First-principles data

r2SCAN-L gives Cd4AsPAt2 (space group I-4) an effective mass of electrons of 0.08 m_e.

MS0 gives Cs3AgO2 (space group Ibam) an effective mass of electrons of 0.73 m_e.

HSE predicts that BaCl₃ISr (space group R3m, No. 160) has an effective mass of electrons of 0.37 m_e.

r²SCAN predicts that Al₄As₄GaP (space group I4̄m2, No. 119) (remark: doubtful) has an effective mass of electrons of 0.34 m_e.

r²SCAN gives Al5As4Sb (space group I-4m2) an effective mass of electrons of 0.35 m_e.

GGA-PBEsol predicts that Cd₂Ge₂P₃Sb (space group C2, No. 5) (remark: doubtful: the gap is so narrow that the bands may be inverted) has an effective mass of electrons of 0.04 m_e.

r²SCAN predicts that SSe₂Te₃Zn₆ (space group Pm, No. 6) has an effective mass of electrons of 0.14 m_e.

r²SCAN predicts that AlInLi₂Se₄ (space group I4̄, No. 82) has an effective mass of electrons of 0.30 m_e.

r²SCAN gives YAuSTe (space group R-3m) an effective mass of electrons of 0.52 m_e.

HISS predicts that HgRb₂Se₄Si (space group I4̄2m, No. 121) has an effective mass of electrons of 0.31 m_e.

r2SCAN+rVV10 predicts that BaO₃PtSr (space group C2/m, No. 12) has an effective mass of electrons of 0.42 m_e.

vdW-DF3-opt2 predicts that MgO₂Sr (space group P3₁21, No. 152) has an effective mass of electrons of 0.39 m_e.

GGA-PBEsol predicts that NaLi3Se2 (space group P-4m2) has an effective mass of electrons of 0.27 m_e.

LDA gives BrCaNSr (space group P3̄m1, No. 164) an effective mass of electrons of 0.69 m_e.

r²SCAN gives AgBaBiS₃ (space group P2₁/m, No. 11) an effective mass of electrons of 0.40 m_e.

r2SCAN+rVV10 gives Cd₂Pb₃S₂Se₃ (space group R3m, No. 160) an effective mass of electrons of 0.21 m_e.

r2SCAN+D3(BJ) predicts that Ga₂In₂S₃Se (space group R3m, No. 160) has an effective mass of electrons of 0.18 m_e.

GLLB-SC gives C₃Si₂Ti (space group P6₃mc, No. 186) an effective mass of electrons of 1.34 m_e.

r²SCAN predicts that Cd₂S₂Te₃Zn₃ (space group Cm, No. 8) has an effective mass of electrons of 0.12 m_e.

HSE06+D3(BJ) gives La2SeO5 (space group Aem2) an effective mass of electrons of 2.13 m_e.

vdW-DF gives AuLaS₂ (space group R3̄m, No. 166) an effective mass of electrons of 0.95 m_e.

mTASK predicts that Ge₂S₇Sc₂ (space group C2/m, No. 12) has an effective mass of electrons of 0.30 m_e.

PBEsol+U predicts that CdO₃Sr₂ (space group Immm, No. 71) has an effective mass of electrons of 0.36 m_e.

GGA-PBEsol predicts that As₄Cu₂Mg₂Sr₃ (space group P3̄m1, No. 164) has an effective mass of electrons of 0.63 m_e.